Simulation summary

r2SCAN run on La₂CuZn₃Al₄ (space group P4̄m2) finished: resistivity times mean free path along worst axis = 22.1 ×10⁻¹⁶ Ω m²
r2SCAN run on Yb4O4Se3 (space group C2/m) finished: resistivity times mean free path along worst axis = 149 ×10⁻¹⁶ Ω m², spin polarisation of current = 51 %
r2SCAN run on PdPuOTe₂ (space group P4/nmm) finished: resistivity times mean free path along worst axis = 65.4 ×10⁻¹⁶ Ω m², spin polarisation of current = -52 %
r2SCAN run on Pu₃Pd₄ (space group R3̄) finished: resistivity times mean free path along worst axis = 36.9 ×10⁻¹⁶ Ω m², spin polarisation of current = -45 %
r2SCAN run on In₅Sb (space group Cmmm) finished: resistivity times mean free path along worst axis = 15.0 ×10⁻¹⁶ Ω m²
r²SCAN+rVV10 run on BaAgBi₂ (space group P4/nmm) finished: resistivity times mean free path along worst axis = 61.6 ×10⁻¹⁶ Ω m²
r²SCAN+rVV10 run on Ag₅TeSe₂ (space group I4/mmm) finished: resistivity times mean free path along worst axis = 24.6 ×10⁻¹⁶ Ω m²
r2SCAN run on LaPt₅Si₂ (space group Immm) finished: resistivity times mean free path along worst axis = 24.4 ×10⁻¹⁶ Ω m²
r2SCAN run on Pd₁₅P₂ (space group R3̄) finished: resistivity times mean free path along worst axis = 23.5 ×10⁻¹⁶ Ω m²
r2SCAN run on CaMg₄Pd (space group Pmma) finished: resistivity times mean free path along worst axis = 17.4 ×10⁻¹⁶ Ω m²
r²SCAN+rVV10 run on Ba₂YS₃ (space group C2/m) finished: resistivity times mean free path along worst axis = 30.5 ×10⁻¹⁶ Ω m²
r²SCAN+U run on HgPu2F7 (space group P-1) finished: resistivity times mean free path along worst axis = 839 ×10⁻¹⁶ Ω m², spin polarisation of current = 100 %
r2SCAN run on TaV₂N (space group C2/m) finished: resistivity times mean free path along worst axis = 16.6 ×10⁻¹⁶ Ω m²
r2SCAN run on CuZrVS4 (space group Imma) finished: resistivity times mean free path along worst axis = 103 ×10⁻¹⁶ Ω m², spin polarisation of current = 99 %
r2SCAN run on NbPdGa (space group I4mm) finished: resistivity times mean free path along worst axis = 24.2 ×10⁻¹⁶ Ω m²
r2SCAN run on YAu₄Zn₃ (space group R3̄m) finished: resistivity times mean free path along worst axis = 16.8 ×10⁻¹⁶ Ω m²
r2SCAN run on LaIrGa (space group P6₃/mmc) finished: resistivity times mean free path along worst axis = 14.0 ×10⁻¹⁶ Ω m²
r2SCAN run on SrNi₂Ge₂ (space group P4/nmm) finished: resistivity times mean free path along worst axis = 32.2 ×10⁻¹⁶ Ω m²
r2SCAN run on Ba₂PtAu₃Sn₄ (space group P4̄m2) finished: resistivity times mean free path along worst axis = 38.5 ×10⁻¹⁶ Ω m²
r2SCAN run on VW₂Ir₃ (space group Pmmm) finished: resistivity times mean free path along worst axis = 9.22 ×10⁻¹⁶ Ω m²
r2SCAN run on Sc₂Pt₂Ga₃Ge (space group Cm) finished: resistivity times mean free path along worst axis = 40.9 ×10⁻¹⁶ Ω m²
r2SCAN run on Y₃CuAg (space group Cmcm) finished: resistivity times mean free path along worst axis = 107 ×10⁻¹⁶ Ω m²
r²SCAN+rVV10 run on Cs₃AgCa₂Cl₉ (space group P3̄m1) finished: resistivity times mean free path along worst axis = 580 ×10⁻¹⁶ Ω m², spin polarisation of current = -100 %
r2SCAN run on Pd₆Au₃Zn (space group P2₁/m) finished: resistivity times mean free path along worst axis = 17.1 ×10⁻¹⁶ Ω m²